First-principles data

LAK ΔSCF on r2SCAN geometries run on TiN(001)/a-Ta2O5/TiN(001) stack with 5.2 extra O atoms per nm², O atom (bonded to 2 Ta at 1.90 to 2.05 Å with an angle of 130°; 1.8 Å from the defect's centre; 3.2 Å into the amorphous Ta2O5 from the electrode's outer plane) at an O vacancy (1.9 Å into the amorphous Ta2O5 from the electrode's outer plane) in a stack (remark: atoms' shifts narrowly missed their lab check; one small model of the interface; a lower structure may be missing; the oxide's binding energies are probably too high) finished: O 1s BE (vs. E_F, calibrated to one measured line) = 530.20 eV
HSE run on rocksalt lead sulfide, germanium replacing sulfur (Ge_S) (remark: spin-orbit coupling matters here, and is left out; a charge may not be stable; a lower state may be missing; this method missed its lab check) finished: transition level ε(+2/-1) measured from the VBM = 0.08 eV, transition level ε(+2/-1) measured down from the CBM = 0.72 eV
HSE06 on r2SCAN geometries run on amorphous In-Ga-Zn-O (In:Ga:Zn = 1:2:1), O atom (bonded to 2 Ga and 1 Zn at 1.81 to 1.90 Å), defect-free, melt-quenched sample 8 (remark: such values missed their lab check; a learned potential made the glass) finished: ¹⁷O NMR quadrupolar coupling parameter C_Q = 5.82 MHz
HSE run on Ge (germanium), nitrogen–silicon defect pair (N_Ge–Si_Ge), at the measured lattice, charge 0, spin 1/2, about Cs symmetry, nucleus: Ge with 4 Ge at 2.45 Å, 6.16 Å from the atom with the most spin finished: integrated spin magnetization in the atom's Voronoi volume = 0.021 electrons, local s-channel spin population (PAW-sphere projection) = 0.003 electrons, p-orbital spin population in the atom's PAW sphere = 0.009 electrons
r2SCAN+rVV10 on rescaled r2SCAN geometries run on MoP (molybdenum phosphide) (space group P-6m2), carbon interstitial defect (C_i), competing low-energy geometry with off-lattice host P, C coordination: 1 P + 3 Mo, d(C–nearest ideal P site) = 0.95 Å (remark: not checked against measurements) finished: E − E_ref (no ZPE, ref. = most stable site in r2SCAN, with C adjacent to 3 Mo + 6 P) = 0.10 eV
LAK with a full core hole on r2SCAN geometries run on amorphous In-Ga-Zn-O (In:Ga:Zn = 1:4:1), O atom (neighbours Ga at 1.84 Å (which has 4 O), Ga at 1.89 Å (4 O), Zn at 1.96 Å (4 O)), pristine, quenched model 7, 1 eV broadening, energies calibrated against the measured ZnO peak (remark: not checked against measurements; a learned potential made the glass) finished: O K-edge absorption intensity at the top of peak 1 of 4 (as a cross section) = 0.85 Mb, O K-edge absorption cross section at the 2nd of 4 peaks = 1.17 Mb, O K-edge NEXAFS cross section at the 3rd of 4 maxima = 0.98 Mb, O K-edge XAS peak cross-section (peak 4 of 4) = 0.38 Mb
transition-state theory with Eckart tunneling on r2SCAN-D4//ωB97X-D3(BJ) (ωB97X-V for some structures) run on vapor-phase conversion of ReCl5 to Re((CH3)3CNH)Cl4 by protonolysis with (CH3)3CNH2 (byproduct HCl) (remark: the same calculation in ωB97M-V missed its lab check on rates; strong spin-orbit coupling is left out) finished: log10 of the bimolecular rate constant in cm³/(molecule·s) at 100 °C (high-pressure limit) = -14.1, log10 of the bimolecular rate constant in cm³/(molecule·s) at 200 °C (high-pressure limit) = -14.3, log10 of the bimolecular rate constant in cm³/(molecule·s) at 300 °C (high-pressure limit) = -14.4, log10 of the bimolecular rate constant in cm³/(molecule·s) at 400 °C (high-pressure limit) = -14.5
r2SCAN+rVV10//rev-vdW-DF2 run on reaction Ru(C2H5)Cp(CO)2* → RuCp(CO)2* + C2H5* on Ru(0001) precovered with 10.1 O per nm², cell cross-section 1.59 nm^2 (remark: the same calculation in rev-vdW-DF2 missed its lab check on clean surfaces' barriers) finished: activation energy from the adsorbed reactant = 1.20 eV
r2SCAN + T-matrix and Boltzmann transport run on MgO (magnesium oxide), zinc interstitial defect (Zn_i), uncharged defects, concentration 1×10^20 cm^-3 (remark: this method missed its lab check) finished: κ_L reduction at 300 K = 45 %, excess thermal resistivity at 300 K = 15 m K/kW
ωB97M-V//ωB97X-D3(BJ) (ωB97X-V for some structures) run on an intermediate of the gas-phase ligand exchange WH(O)F3 + BH3 → WH2(O)F2 + BH2F, singlet, with both the old and the new bonds (remark: not checked against measurements) finished: H_rel (298 K, separated reactants as zero) = -54.9 kJ mol⁻¹
r2SCAN+rVV10 run on TiSi2(C54)(001), rearranged from the bare surface, at 7.7 adsorbed Cl per nm², 1.57 nm^2 surface supercell (remark: a rebuilt layer, which a real surface needn't reach) finished: average Bader charge before modification on lifted surface Ti bonded to 4 added Cl = 1.20 e, average Bader charge after modification on lifted surface Ti bonded to 4 added Cl = 1.63 e, d_avg of uncleaved titanium–silicon back bonds before the surface is modified (surface Ti subsequently raised and coordinated by 4 added Cl) = 2.628 Å, average post-modification Ti–Si bond distance over the unbroken backbonds of lifted surface Ti coordinated to 4 added Cl = 2.537 Å
PBEsol ΔSCF on r2SCAN+rVV10 geometries run on Si3N4 (amorphous, 4.3 NH2 + 4.3 NH per nm²), O atom (in a molecule with no bond to the surface; bonded to H and C; accepting an H bond from N, donating an H bond to N) of intact adsorbed MeOH, at a coverage of 0.86/nm² (remark: not checked against measurements; one small patch, and a learned potential made the glass; the surface is metastable, as it has a lower form) finished: O 1s BE shift from O bonded to H and C in methanol vapor = -2.69 eV
rev-vdW-DF2 run on the reaction Ni(CH3C(CH2)CH3)Cl* → NiCl* + CH3C(CH2)CH3* on Al-terminated Ni2Al3(10-11) (remark: this method missed its lab check) finished: activation energy from the adsorbed reactant = 0.71 eV
r²SCAN run on β-Ga2O3 (space group C2/m), Be on Ga's site next to S on O's site, charge +3, on the O site with 4 Ga at 1.87 to 2.07 Å and the Ga site with 6 O at 1.94 to 2.07 Å, atom: O with 1 S at 1.59 Å and 1 Ga at 1.92 Å, 1.6 Å from the defect finished: ground-state Bader charge of O = -1.28 e, Δq_Bader(O) relative to the pristine bulk = 0.02 e
r²SCAN run on amorphous In-Ga-Zn-O (In:Ga:Zn = 2:1:3), In atom (bonded to 5 O at 2.05 to 2.28 Å), defect-free, melt-quenched sample 4 (remark: such values missed their lab check, which had only other elements; a learned potential made the glass) finished: nuclear quadrupole interaction constant C_Q(¹¹⁵In) = -242 MHz, quadrupole asymmetry parameter η = 0.20
HSE run on HfZrO4 (space group Pc), Al on Zr's site next to C on O's site, polar orthorhombic phase, Hf and Zr in alternate (001) planes, charge 0, spin 1/2, on the O site with 1 Hf and 2 Zr at a mean 2.11 Å, about C1 symmetry, nucleus: Hf with 7 O at 2.09 to 2.24 Å, 3.11 Å from the atom with the most spin finished: integrated spin magnetization in the atom's Voronoi volume = 0.008 electrons, local s-channel spin population (PAW-sphere projection) = 0.001 electrons, p-orbital spin population in the atom's PAW sphere = 0.001 electrons, d-projected spin magnetization within the atom's PAW sphere = 0.007 electrons
r²SCAN run on added nitrogen atom in amorphous Ru70Ta30, in one cell, at the most stable site, with nearby atoms Ta 2.00, Ta 2.03, Ta 2.05, Ru 2.21, Ru 2.29 Å away (remark: a most stable site has a host atom moved to another place, and a lower one may have been missed; a learned potential made the glass) finished: N Bader charge = -1.44 e, N partial volume (approx.) = 6.1 Å^3, greatest distance moved by a host atom (one of the ruthenium atoms) = 3.19 Å
G0W0@ωB97X-D3(BJ)//ωB97X-D3(BJ) run on gaseous Mn(SiH3)(CO)5, name: pentacarbonyl(silyl)manganese (remark: not checked against measurements) finished: ionization energy of occupied level 1, counted from the highest, degenerate levels grouped = 9.0 eV, ionization energy of occupied level 2, counted from the highest, degenerate levels grouped = 9.3 eV, ionization energy of occupied level 3, counted from the highest, degenerate levels grouped = 9.4 eV, ionization energy of occupied level 4, counted from the highest, degenerate levels grouped = 12.1 eV, ionization energy of occupied level 5, counted from the highest, degenerate levels grouped = 14.7 eV, ionization energy of occupied level 6, counted from the highest, degenerate levels grouped = 15.0 eV
HSE06 on r2SCAN geometries run on amorphous In-Ga-Zn-O (In:Ga:Zn = 5:1:3), Zn atom (bonded to 5 O at 1.92 to 2.35 Å), defect-free, melt-quenched sample 5 (remark: such values missed their lab check; a learned potential made the glass) finished: zinc-67 quadrupolar coupling C_Q = -18.1 MHz
LDA run on orthorhombic Pca2_1 HfO2:La (6.25% of cation sites) with compensating vacancies on 1.56% and additional uncompensated vacancies on 1.56% of the O sites, fully relaxed, one Hf30La2O62 SQS, uniform switching through the tetragonal P4_2/nmc structure (remark: not checked against measurements; the tetragonal structure is distorted) finished: ferroelectric switching energy barrier = 72.0 meV per formula unit, reaction energy of polarization switching, E_final − E_initial, without dopant rearrangement = 51.3 meV per formula unit, P_s = ΔP/2 along the c axis = 46.4 μC/cm2
rev-vdW-DF2 run on the reaction cyclo[C(CH3)(NCH3)N(CH3)SiH]* → SiHC(CH3)(NCH3)2* on Ni/Si-terminated NiSi(010) (axes b < a < c) finished: length of the breaking Si-N bond in the transition state = 2.45 Å, magnitude of the TS imaginary frequency with the slab atoms held fixed = 204 1/cm, transition-state net Bader charge of the adsorbate = -1.03 e, zero-point energy correction to the forward activation energy = -0.04 eV
ωB97M-V//ωB97X-D3(BJ) run on gas-phase dissociation Co(C2Me2)(CO)2(NO)⁻ → Co(CO)2(NO)⁻ + MeC≡CMe, C2Me2: 2-butyne (remark: not checked against measurements; spin-contaminated) finished: dissociation energy D_0 = 0.16 eV
r²SCAN run on wurtzite GaN (space group P63mc), As on N's site next to interstitial Ga, in its lowest form at each charge (remark: not checked against measurements) finished: transition level ε(+3/+1) measured from the VBM = 1.42 eV, ∂(ε(+3/+1) − E_VBM)/∂P = 18 meV/GPa, pressure coefficient of the depth of the (+3/+1) charge transition level below the conduction band edge = 18 meV/GPa
harmonic transition-state theory on optB88-vdW//rev-vdW-DF2 run on reaction AlCpCl* → Al(Cp)* + Cl* on Al/Ir-terminated IrAl(110) (remark: the same calculation in rev-vdW-DF2 missed its lab check on barriers; an adsorbate's ring lies on the surface, and has nearly left its metal) finished: base-10 logarithm of the forward reaction rate constant in s⁻¹ at 200 °C = 4.2, base-10 logarithm of the forward reaction rate constant in s⁻¹ at 300 °C = 6.0, base-10 logarithm of the forward reaction rate constant in s⁻¹ at 400 °C = 7.3